Calculated properties

La-Y-Zn-Ga compound LaYZn4Ga4 (No. 65) by AM05 (remark: doubtful: it includes the strain energy of another functional's geometry) => ΔE_mix vs. I4/mmm YZn2Ga2 and I4/mmm LaZn2Ga2 4.694 meV atom⁻¹